Simulation summary

Pd3Nb2Te8 (Pbam); r²SCANh; computed band gap 0.63 eV
beta-Ge3N4 (P63/m), under biaxial strain of -2.4% in the (0001) plane; DFT (PBEsol); computed band gap 2.42 eV
CuO (P63/mmc), pressurized to 0.5 GPa; DFT-LDA (remark: doubtful: it relaxed to a cell whose proportions differ from the given one's by over 8%); computed band gap 0.00 eV
AlB4N4P (Cm), at 7.5 GPa; HSE06@PBE; computed band gap 0.96 eV